Calculated properties

Calculations on AgBiOSe (P4/nmm) (+1.5% (110) biaxial strain) with hybrid DFT (HSE06) yield a strain perpendicular to the (110) plane of -0.911 %.